| Compound | Case | Method | Remark | Result |
|---|---|---|---|---|
| the gas-phase ligand exchange Ir(Me-amd)(CO)2 + SiH3N(CH3)2 → Ir(N(CH3)2)(CO)2 + SiH3N(C(CH3)(NCH3))(CH3) | Me-amd: N,N'-dimethylacetamidinate | ωB97M-V//ωB97X-D3(BJ) | not checked against measurements; a far lower saddle may exist | enthalpy change at 298 K from the separated reactants to the singlet activated complex of step 1 of 2 20.3 kJ mol⁻¹ |
| gas-phase ligand exchange Rh(EtCp)(CO)2 + AlCl3 → RhCl(CO)2 + Al(EtCp)Cl2 | - | PBE0-D3(BJ)//ωB97X-D3(BJ) | not checked against measurements | enthalpy change at 298 K from the separated reactants to the singlet activated complex of step 2 of 2 -3.9 kJ mol⁻¹ |
| gas-phase abstraction Ir(acac)(CO)2 + O → Ir(CH3C(O)CHC(CH2)O)(CO)2 + OH | acac: acetylacetonate | r2SCAN-D4//ωB97X-D3(BJ) | the same calculation in ωB97M-V missed its lab check on activation energies | enthalpy change from the isolated reactants to the transition state of step 2 of 2 on the S = 1 surface at 298 K -23.5 kJ mol⁻¹ |
| the gas-phase ligand exchange Ni(CH2CHCH2)Cp + SiF4 → NiCpF + SiF3CH2CHCH2 | - | r2SCAN-D4//ωB97X-D3(BJ) | not checked against measurements; spin-contaminated | enthalpy change at 298 K from the separated reactants to the singlet activated complex of step 1 of 2 127.7 kJ mol⁻¹ |
| gas-phase acac-for-silyl exchange Pt(acac)2 + SiH2Cl2 → Pt(SiHCl2)(acac) + Hacac | Hacac: acetylacetone (enol), acac: acetylacetonate | ωB97M-V//ωB97X-D3(BJ) | not checked against measurements | enthalpy change at 298 K from the separated reactants to the singlet activated complex of step 2 of 2 39.7 kJ mol⁻¹ |
| homogeneous gas reaction in which MoO2Br2 and In(CH3)3 swap ligands to yield MoO2(CH3)Br and In(CH3)2Br | - | PW6B95-D3(BJ)//ωB97X-D3(BJ) | not checked against measurements; DFT didn't confirm the whole path; part of the path wasn't followed, so the barrier may be higher | enthalpy barrier at 298 K for the singlet channel relative to the free reactants -14.7 kJ mol⁻¹ |
| protonolysis reaction Pt(CH2CHCH2)2(g) + HI(g) → Pt(CH2CHCH2)I(g) + CH3CHCH2(g) | - | ωB97M-V//ωB97X-D3(BJ) | this method missed its lab check on activation energies | enthalpy change at 298 K from the separated reactants to the singlet activated complex of step 2 of 2 1.8 kJ mol⁻¹ |
| reaction of RhCl(PF3)2 with SiHCl3 to form Rh(SiCl3)(PF3)2 and HCl in the gas phase | - | ωB97M-V//ωB97X-D3(BJ) | not checked against measurements | enthalpy change at 298 K from the separated reactants to the singlet activated complex of step 1 of 2 -58.4 kJ mol⁻¹ |
| gas-phase ligand exchange NiCp(NO) + AlCl3 → NiCl(NO) + AlCpCl2 | - | ωB97M-V//ωB97X-D3(BJ) | not checked against measurements; spin-contaminated; one step's saddle wasn't found in DFT | enthalpy change at 298 K from the separated reactants to the singlet activated complex of step 1 of 2 -32.1 kJ mol⁻¹ |
| homogeneous gas reaction in which TaI5 and TiCl4 swap ligands to yield TaClI4 and TiCl3I | - | ωB97M-V//ωB97X-D3(BJ) | not checked against measurements | enthalpy change at 298 K from the separated reactants to the singlet activated complex of step 2 of 2 -16.0 kJ mol⁻¹ |
| gas-phase insertion MoH2(EtCp)2 + SiF2 → MoH(SiHF2)(EtCp)2 | - | PW6B95-D3(BJ)//ωB97X-D3(BJ) | the same calculation in ωB97M-V missed its lab check on activation energies; part of the path wasn't followed, so the barrier may be higher | enthalpy barrier at 298 K for the singlet channel relative to the free reactants 14.9 kJ mol⁻¹ |
| the gas-phase ligand exchange TaH3Cp2 + Zn(C2H5)2 → TaH2(C2H5)Cp2 + ZnH(C2H5) | - | r2SCAN-D4//ωB97X-D3(BJ) | not checked against measurements; part of the path wasn't followed, so the barrier may be higher | enthalpy barrier at 298 K for the singlet channel relative to the free reactants 75.9 kJ mol⁻¹ |
| vapor-phase ligand-exchange reaction of Hf(N(CH3)2)4 with BCl3 to Hf(N(CH3)2)3Cl + BCl2N(CH3)2 | - | PBE0-D3(BJ)//ωB97X-D3(BJ) | not checked against measurements | enthalpy change at 298 K from the separated reactants to the singlet activated complex of step 2 of 2 -149.9 kJ mol⁻¹ |
| gas-phase protolytic ligand exchange between NbI5 and HN(CH3)2 forming Nb(N(CH3)2)I4 and HI | - | ωB97M-V//ωB97X-D3(BJ) | this method missed its lab check on activation energies; one step's saddle wasn't found in DFT | enthalpy change at 298 K from the separated reactants to the singlet activated complex of step 2 of 2 10.3 kJ mol⁻¹ |
| the gas-phase ligand exchange MoOF4 + BCl3 → MoOClF3 + BCl2F | - | PBE0-D3(BJ)//ωB97X-D3(BJ) | not checked against measurements | enthalpy change at 298 K from the separated reactants to the singlet activated complex of step 2 of 2 13.2 kJ mol⁻¹ |
| homogeneous gas reaction in which TaF5 and In(CH3)3 swap ligands to yield Ta(CH3)F4 and In(CH3)2F | - | r2SCAN-D4//ωB97X-D3(BJ) | not checked against measurements | enthalpy change at 298 K from the separated reactants to the singlet activated complex of step 2 of 2 -58.6 kJ mol⁻¹ |